r²SCAN gives monoclinic ordered In₀.₆Ga₀.₄As [Cm, #8] a volume of 26 Å³/atom.
GGA-PBEsol predicts that the (010) surface of baddeleyite-type NbNO [P21/c] (7.5 Å film) has an ionization potential of 3.1 eV.